First-principles data

compound  symmetry  system  theory  remark  result
potassium carbodiimide  I4/mmm  -  DFT-HSE06  -  calculated VBM–CBM gap 3.22 eV
BaLaO  P4/nmm  -  DFT-r2SCAN  -  atomic volume 40.2 Å³ per atom
InGa7Se7S  P3m1  +2% biaxial strain parallel to (0001)  PET-OMAD-S+D3(BJ) (machine-learned potential)  -  atomic volume 23.8 Å³ per atom
FeTi2Si2  C2/m  -  r2SCAN+rVV10  -  density of electronic states g(E) within roughly 0.2 eV on either side of the Fermi level 0.501 states/eV per atom
BaRuPF  P4/nmm  -  DFT-PBEsol  without LO-TO splitting  ω_max(Γ) 363 cm-1
beryllia  P4_2/mnm  -  DFT-r2SCAN  -  hole conductivity effective mass (directional harmonic mean) 1.238 mₑ
Pt3Cu2Zn3  Immm  -  DFT-PBEsol  -  heat of formation -0.37 eV per atom
CoGa2O6  Pnnm  no spin  DFT-r2SCAN  -  density of electronic states g(E) within roughly 0.4 eV on either side of the Fermi level 0.904 states/eV per atom; energy relative to the ferromagnetically initialized state 686.8 meV per Co atom